{"formula": "K2ScSbS4", "sg": "P2/m", "xc": "HSE", "calculated E_gap [eV]": 2.1}
{"formula": "SrInClBr2", "sg": "P21/m", "case": "+1.2% biaxial strain parallel to (001)", "xc": "HSE", "calculated E_gap [eV]": 3.7}
{"formula": "Rb2SBr4", "sg": "I4/mmm", "xc": "evGW0@PBEsol", "calculated E_gap [eV]": 4.5}
{"formula": "Au2Br3Cl", "sg": "Pm", "case": "pressure: 8 GPa", "xc": "BEEF-vdW", "calculated E_gap [eV]": 0.0}
{"formula": "AlIn3O4", "sg": "Amm2", "xc": "r²SCAN", "calculated E_gap [eV]": 1.8}
{"formula": "AgInGa4S4Se4", "sg": "P-42m", "xc": "B3LYP", "calculated E_gap [eV]": 1.6}
{"formula": "ZrCuPdAl", "sg": "F-43m", "xc": "rev-vdW-DF2", "calculated E_gap [eV]": 0.0}
{"formula": "CdSb2PbO6", "sg": "R3", "xc": "HSE", "calculated E_gap [eV]": 2.3}